| compound | functional | remark | result |
|---|---|---|---|
| amorphous N47Si27B15H11 at 1.827 g/cm³ | r2SCAN+rVV10 | a learned potential made the glass | E-modulus 103 GPa; mean bond length 1.674 angstrom; formation energy -0.854 eV per atom; pressure -4.2 GPa |
| amorphous Te0.5Se0.45As0.05 | r2SCAN with HSE06's shift | a learned potential made the glass | index of refraction (n) for 1550 nm light 4.112 |
| amorphous silicon boron oxynitride (B/(Si+B) = 0.17, N/(N+O) = 0.3) | r2SCAN+rVV10 | a learned potential made the glass | gravimetric density 2.490 g/cc; E-modulus 108 GPa; average cation coordination number 3.82; mean bond length 1.632 angstrom; formation energy -2.24 eV per atom |
| amorphous Si95Y5 oxynitride with 37% N | r2SCAN+rVV10 | a learned potential made the glass | gravimetric density 2.806 g/cc; E-modulus 136 GPa; average cation coordination number 4.10; mean bond length 1.726 angstrom; formation energy -2.21 eV per atom |
| amorphous B50Ca22Si20Al8 oxide | r2SCAN with HSE06's shift | a learned potential made the glass | computed Tauc gap 6.82 eV; index of refraction (n) for 633 nm light 1.556 |
| amorphous Zr0.49Ti0.46Al0.05O1.97 | r2SCAN | a learned potential made the glass | static k value 26.4 |
| amorphous Si4N5H (ρ = 2.957 g/cm³) | r2SCAN+rVV10 | a learned potential made the glass | E-modulus 239 GPa; mean bond length 1.767 angstrom; formation energy -0.921 eV per atom; pressure 0.49 GPa |
| amorphous silicon aluminum oxynitride (Al/(Si+Al) = 0.31, N/(N+O) = 0.65) | r2SCAN | a learned potential made the glass | static k value 8.29 |